Calculated properties

Task: estimate the LDA result for Ti3Cu4Si2 (P-62m).
Answer: electronic density of states near the Fermi level (within about 0.4 eV) 0.530 states/eV per atom

Task: estimate the PBEsol result for Ba2Ag2ZnO2Se2 (I4/mmm).
Answer: mean atomic volume 19.3 Å^3/atom

Q: What does PBEsol give for a neutral N interstitial in Ta8Mo (I4/mmm) (27-atom cell) (remark: doubtful)?
A: The electronic density of states near the Fermi level (within about 0.4 eV) is 1.004 states/eV per atom.

Task: estimate the HSE06 result for the (0001) facet of Mg3YZn3 (P6_3/m) (t_film = 6.8 Å).
Answer: electronic density of states near the Fermi level (within about 0.2 eV) 0.493 states/eV per atom